| Crystal | Space group | Case | Theory | Closest iron–oxygen distance, charge state +5 [Å] | Closest iron–oxygen distance, charge state +4 [Å] | Closest iron–oxygen distance, charge state +3 [Å] | Closest iron–oxygen distance, charge state +2 [Å] |
|---|---|---|---|---|---|---|---|
| WO3 | P21/c | interstitial Fe | DFT (r2SCAN) | 1.84 | 1.80 | 2.01 | 1.99 |